Calculated properties

| Compound | Case | Theory | Remark | Nuclear quadrupole coupling constant C_Q of ⁶⁷Zn [MHz] | EFG tensor asymmetry |
|---|---|---|---|---|---|
| low-density a-InGaZnO<sub>4</sub> model with ρ = 4.75 g·cm⁻³ | Zn atom (bonded to 4 O; to 5 O without the defect; 1.85 Å from the defect) at an O vacancy (charge 0; the missing O was bonded to 2 In, 1 Ga and 1 Zn; nearest metals Zn at 1.8 Å, Ga at 1.9 Å, In at 2.6 Å, In at 2.6 Å and Ga at 3.3 Å) | DFT (r2SCAN) | such values missed their lab check; a learned potential made the glass | 15.6 | 0.33 |